DFT results

Formula; Space group; Case; Theory; Calculated widest gap near the Fermi level [eV]; Calculated gap between filled and empty levels [eV]
Y2BiSbO8; Cmmm; -; r2SCAN; 1.753; 0.828
CdZn7S6Se2; P1; neutral vacant sulfur site (Va_S) (site 1 of 6), 32-atom supercell; HSE06; 2.385; 2.385